First-principles data

[perturbation theory (r2SCAN)] Ba₂InO₃Cl [No. 129], temperature: 600, bands: hse06, carriers: holes, doping: 19: electronic contribution to the dielectric constant as entered in AMSET = 3.8
[perturbation theory (r2SCAN)] LiGe₃SbTe₅ [No. 160], temperature: 600, bands: hse06, carriers: holes, doping: 19: electronic contribution to the dielectric constant as entered in AMSET = 29.9